According to r2SCAN+rVV10 with HSE06 band edges, Hg on the Zn site in HgZn2Se3 (Cc, No. 9) (4a (0.0, 0.25, 0.51), allowed μi giving the lowest defect ΔHf) has a formation energy in the 0 charge state with the Fermi level at the valence band maximum of 0.14 eV.
According to DFT (r2SCAN), the dilute limit of Cu doping in CoPd (Cmcm, No. 63) (remark: it replaces Co) has an enthalpy of solution at saturation of 0.24 eV and a solute misfit volume of 1.0 Å³ per solute atom.
At the DD-RSH-CAM level, In on Sn's site in TiSnO3 (P21/m) shows a transition level ε(+/0) measured from the VBM of 1.59 eV, a transition level ε(+/0) measured down from the CBM of 2.12 eV, a transition level ε(0/-) measured from the VBM of 1.62 eV and a transition level ε(0/-) measured down from the CBM of 2.09 eV.
At the DFT (r2SCAN) level, the (101) face of LaAuZn3 (Cmcm, No. 63) (outermost layer Zn, subsurface LaAuZn) shows an E_vac − EF of 3.7 eV.
At the DFT (r2SCAN) level, CeHf7O16 (P1, No. 1) shows a nearest-neighbour Hf–O distance of 2.00 Å and a nearest-neighbour Ce–O distance of 2.13 Å.
According to hybrid DFT (HSE06), O vacancy in brannerite-type CdV2O6 (C2/m) (site 4i at 0.33 0 0.87) (remark: further charges may be stable) has a transition level ε(2+/+) measured from the VBM of 1.89 eV and a transition level ε(2+/+) measured down from the CBM of 1.80 eV.
At the DFT (r2SCAN) level, the (100) face of Nb3CrB7 (Cmcm, No. 63) (outermost layer Nb3CrB7, subsurface Nb3CrB7) shows an atom-projected moment m of the Cr atoms closest to the surface of 2.78 μB.
According to DFT (r2SCAN), the (0001) surface of Y3Ag2Al7 (R-3m) (ending in 3 Al over Y) has an E_vac − EF of 4.4 eV.